Computed values

PBE0-D3(BJ)/SMD//B3LYP-D4 gives the aqueous cleavage of the Si-Si bond of Si(SiH3)(OH)F-SiH3 (a cluster model of silicon) by OH⁻ (3 further explicit waters, etchant at 1 mol/L, associative path) (remark: this method missed its lab check) a Gibbs energy of the product complex relative to the separated reactants (25 °C) of -118.7 kJ/mol.
PBE0-D3(BJ)/SMD//B3LYP-D4 gives the aqueous cleavage of the Si-C bond of Si(OH)3-C≡CH (a cluster model of a low-k film, as made or after a plasma) by F⁻ (microsolvated by 3 extra waters, 1 mol/L etchant, associative route) (remark: this method missed its lab check) a Gibbs energy of the product complex relative to the separated reactants (25 °C) of -25.4 kJ/mol.
ωB97M-V/SMD//B3LYP-D4 predicts that the aqueous cleavage of the Si-N bond of Si(NHSiH3)2(OH)-NHSiH3 (a cluster model of silicon nitride) by HF with H3O⁺ (3 further explicit waters, etchant at 1 mol/L, its parts already together, associative path) (remark: this method missed its lab check) has a Gibbs energy of the product complex relative to the separated reactants (25 °C) of -60.7 kJ/mol.
ωB97M-V/SMD//B3LYP-D4 gives the aqueous cleavage of the Si-N bond of Si(NHSiH3)(NH2)2-NHSiH3 (a cluster model of silicon nitride) by water (3 further explicit waters, in pure water, associative path) (remark: this method missed its lab check) a Gibbs energy of the product complex relative to the separated reactants (25 °C) of -33.4 kJ/mol.
ωB97M-V/SMD//B3LYP-D4 predicts that H₃O⁺-mediated Si–N hydrolysis in the SiN_x cluster model Si(NH₂)(OH)₂-NH₂ in aqueous acid (microsolvated by 3 extra waters, 1 mol/L etchant, associative route) (remark: this method missed its lab check) has a Gibbs energy of the product complex relative to the separated reactants (25 °C) of -93.6 kJ/mol.
r2SCAN-D4/SMD//B3LYP-D4 predicts that the aqueous cleavage of the Si-H bond of Si(SiH3)(OH)2-H (a cluster model of silicon) by F⁻ (3 further explicit waters, etchant at 1 mol/L, associative path) (remark: this method missed its lab check) has a Gibbs energy of the product complex relative to the separated reactants (25 °C) of -77.1 kJ/mol.
PBE0-D3(BJ)/SMD//B3LYP-D4 gives the aqueous cleavage of the Ge-O bond of Ge(GeH3)3-OH (a cluster model of germanium) by HF2⁻ (microsolvated by 3 extra waters, 1 mol/L etchant, associative route) (remark: this method missed its lab check) a Gibbs energy of the product complex relative to the separated reactants (25 °C) of 17.3 kJ/mol.
ωB97M-V/C-PCM//B3LYP-D4 predicts that the cleavage of the B–N bond by aqueous HF₂⁻ in the B(OH)₂-NHSiH₃ cluster model of SiBN (microsolvated by 3 extra waters, 1 mol/L etchant, associative route) (remark: this method missed its lab check) has a Gibbs energy of the product complex relative to the separated reactants (25 °C) of 11.7 kJ/mol.
r2SCAN-D4/SMD//B3LYP-D4 gives low-k OSG Si-C scission by F⁻(aq) with NH₄⁺(aq) (cluster model SiF₃-CH₃) (1 M pre-complexed etchant, +3 explicit H2O, associative route) (remark: this method missed its lab check) a Gibbs energy of the product complex relative to the separated reactants (25 °C) of -105.5 kJ/mol.
ωB97M-V/C-PCM//B3LYP-D4 gives the cleavage of the Si(OH)F-Si backbond by HF₂⁻ in water on an edge of the H-capped Si10 cage model of Si(100) (microsolvated by 3 extra waters, 1 mol/L etchant, associative route) (remark: this method missed its lab check) a Gibbs energy of the product complex relative to the separated reactants (25 °C) of -107.8 kJ/mol.
r2SCAN-D4/SMD//B3LYP-D4 predicts that the aqueous cleavage of the Si-N bond of Si(NH2)3-NHSiH3 (a cluster model of silicon nitride) by F⁻ (3 further explicit waters, etchant at 1 mol/L, associative path) (remark: this method missed its lab check) has a Gibbs energy of the product complex relative to the separated reactants (25 °C) of -1.4 kJ/mol.
PBE0-D3(BJ)/SMD//B3LYP-D4 gives SiO₂ etching by aqueous HF₂⁻ plus NH₄⁺ (cluster Si(OSiH₃)₂(OH)-OSiH₃, Si-O bond broken) (1 M pre-complexed etchant, +3 explicit H2O, associative route) (remark: this method missed its lab check) a Gibbs energy of the product complex relative to the separated reactants (25 °C) of 20.8 kJ/mol.
ωB97M-V/C-PCM//B3LYP-D4 predicts that the aqueous cleavage of the Si-N bond of SiH(NH2)2-NHSiH3 (a cluster model of hydrogen-rich nitride or polysilazane) by OH⁻ (3 further explicit waters, etchant at 1 mol/L, associative path) (remark: this method missed its lab check) has a Gibbs energy of the product complex relative to the separated reactants (25 °C) of -19.2 kJ/mol.
r2SCAN-D4/SMD//B3LYP-D4 predicts that the aqueous cleavage of the Si-N bond of Si(NH2)3-NHSiH3 (a cluster model of silicon nitride) by H3PO4 with H3O⁺ (3 further explicit waters, etchant at 1 mol/L, its parts already together, associative path) (remark: this method missed its lab check) has a Gibbs energy of the product complex relative to the separated reactants (25 °C) of -137.8 kJ/mol.
ωB97M-V/C-PCM//B3LYP-D4 gives the attack by the O atom of aqueous NH₂OH on GeO₂ (modeled by the Ge(OH)₃-OGe(OH)₃ cluster) with rupture of the Ge–O bond (microsolvated by 3 extra waters, 1 mol/L etchant, associative route) (remark: this method missed its lab check) a Gibbs energy of the product complex relative to the separated reactants (25 °C) of 23.1 kJ/mol.
ωB97M-V/SMD//B3LYP-D4 gives the aqueous cleavage of the In-O bond of [In(OH)3-OSi(OH)3]⁻ (a cluster model of a silicate of In) by HF with H3O⁺ (3 additional explicit water molecules, 1 M preassociated etchant, incoming ligand binds to the metal first) (remark: this method missed its lab check; includes the metal's uptake of water; the metal may hold too few waters; forms with a further bridge, which can be much lower, were left out) a Gibbs energy of the product complex relative to the separated reactants (25 °C) of -85.2 kJ/mol.
ωB97M-V/SMD//B3LYP-D4 gives the aqueous cleavage of the Si-N bond of SiF-NH at a corner of the cage Si4(NH)6, whose other corners bear H (a cluster model of silicon nitride) by water (helped by H3PO4) (3 further explicit waters, etchant at 1 mol/L, associative path) (remark: this method missed its lab check) a Gibbs energy of the product complex relative to the separated reactants (25 °C) of -120.1 kJ/mol.
PBE0-D3(BJ)/SMD//B3LYP-D4 gives Si-Ge bond breaking by F⁻(aq) in SiGe modeled as a Si(GeH₃)₂F-GeH₃ cluster (microsolvated by 3 extra waters, 1 mol/L etchant, associative route) (remark: this method missed its lab check) a Gibbs energy of the product complex relative to the separated reactants (25 °C) of -46.2 kJ/mol.
ωB97M-V/C-PCM//B3LYP-D4 gives H₂SO₄-mediated In–O bond scission in the In₂O₃ model cluster In(OH)₂(H₂O)-OIn(OH)₂(H₂O) in water (3 additional explicit water molecules, 1 M preassociated etchant, incoming ligand binds to the metal first) (remark: this method missed its lab check; includes the metal's uptake of water; the metal may hold too few waters; forms with a further bridge, which can be much lower, were left out) a Gibbs energy of the product complex relative to the separated reactants (25 °C) of -129.1 kJ/mol.
ωB97M-V/SMD//B3LYP-D4 predicts that the NH₃-promoted aqueous hydrolysis of the Si-Si bond of SiH(SiH₃)₂-SiH₃ (Si cluster model) (microsolvated by 3 extra waters, 1 mol/L etchant, associative route) (remark: this method missed its lab check) has a Gibbs energy of the product complex relative to the separated reactants (25 °C) of -28.3 kJ/mol.
PBE0-D3(BJ)/SMD//B3LYP-D4 predicts that the aqueous cleavage of the Ge-Ge bond of Ge(GeH3)(OH)2-GeH3 (a cluster model of germanium) by HF with HCl (1 M pre-complexed etchant, +3 explicit H2O, associative route) (remark: this method missed its lab check) has a Gibbs energy of the product complex relative to the separated reactants (25 °C) of 0.0 kJ/mol.
ωB97M-V/C-PCM//B3LYP-D4 gives Al–Sb oxidation by H₂O₂(aq) in AlSb modeled as the Al(OH)₂(H₂O)-SbH₂ cluster (multistep oxidation in 1 M etchant with 3 extra explicit solvent waters) (remark: this method missed its lab check; includes the metal's uptake of water; the metal may hold too few waters) a Gibbs energy of the product complex relative to the separated reactants (25 °C) of -424.3 kJ/mol.
ωB97M-V/C-PCM//B3LYP-D4 gives aqueous Si–N hydrolysis of the Si(NH₂)(OH)₂-NHSiH₃ cluster model of SiN_x with water as the attacking species (neat H₂O, associative path, 3 added explicit H₂O) (remark: this method missed its lab check) a Gibbs energy of the product complex relative to the separated reactants (25 °C) of -27.3 kJ/mol.
ωB97M-V/C-PCM//B3LYP-D4 gives the aqueous cleavage of the Si-N bond of SiF3-NHSiH3 (a cluster model of silicon nitride) by OH⁻ with N(CH3)4⁺ (3 further explicit waters, etchant at 1 mol/L, its parts already together, associative path) (remark: this method missed its lab check) a Gibbs energy of the product complex relative to the separated reactants (25 °C) of -111.5 kJ/mol.
LC-ωPBE-D3(BJ)/SMD//B3LYP-D4 predicts that aqueous Si–N bond cleavage in Si(OH)₃-N(SiH₃)₂ (Si3N4 cluster model) by H2O with the assistance of H₂SO₄ (1 M pre-complexed etchant, +3 explicit H2O, associative route) (remark: this method missed its lab check) has a Gibbs energy of the product complex relative to the separated reactants (25 °C) of -1.4 kJ/mol.
PBE0-D3(BJ)/SMD//B3LYP-D4 predicts that the aqueous cleavage of the Si-Sn bond of Si(OH)3-SnH3 (a cluster model of SiGeSn) by HF (3 further explicit waters, etchant at 1 mol/L, associative path) (remark: this method missed its lab check) has a Gibbs energy of the product complex relative to the separated reactants (25 °C) of -82.5 kJ/mol.
r2SCAN-D4/SMD//B3LYP-D4 gives the silicon nitride wet-etch step in which two HF molecules cleave the Si-N bond of the model cluster SiF₃-NHSiH₃ in water (1 M pre-complexed etchant, +3 explicit H2O, associative route) (remark: this method missed its lab check) a Gibbs energy of the product complex relative to the separated reactants (25 °C) of -74.1 kJ/mol.
ωB97M-V/C-PCM//B3LYP-D4 gives In–N bond cleavage in [In(OH)₃–NH₂]⁻ (a cluster model of InN in alkaline solution) by aqueous HF₂⁻ (3 additional explicit H₂O, etchant at 1 mol L⁻¹, path starting with binding of the new group at the metal center) (remark: this method missed its lab check; continuum solvation is poor at so high a charge; includes the metal's uptake of water; the metal may hold too few waters) a Gibbs energy of the product complex relative to the separated reactants (25 °C) of -62.4 kJ/mol.
ωB97M-V/C-PCM//B3LYP-D4 predicts that the aqueous cleavage of the Si-Ge bond of Si(GeH3)(OH)2-GeH3 (a cluster model of SiGe) by F⁻ (3 further explicit waters, etchant at 1 mol/L, associative path) (remark: this method missed its lab check) has a Gibbs energy of the product complex relative to the separated reactants (25 °C) of -73.5 kJ/mol.
ωB97M-V/SMD//B3LYP-D4 gives the aqueous cleavage of the Si-O bond of Si(OSiH3)2(OH)-OSiH3 (a cluster model of SiO2) by HF with HCl (3 further explicit waters, etchant at 1 mol/L, its parts already together, associative path) (remark: this method missed its lab check) a Gibbs energy of the product complex relative to the separated reactants (25 °C) of 9.3 kJ/mol.
ωB97M-V/C-PCM//B3LYP-D4 gives the aqueous cleavage of the Si-Ge bond of SiH2F-GeH3 (a cluster model of SiGe) by F⁻ (3 further explicit waters, etchant at 1 mol/L, associative path) (remark: this method missed its lab check) a Gibbs energy of the product complex relative to the separated reactants (25 °C) of -97.8 kJ/mol.
PBE0-D3(BJ)/SMD//B3LYP-D4 gives aqueous Si–Si hydrolysis of the silicon model cluster SiF₃–Si(SiH₃)₃ (neat H₂O, associative path, 3 added explicit H₂O) (remark: this method missed its lab check) a Gibbs energy of the product complex relative to the separated reactants (25 °C) of -63.8 kJ/mol.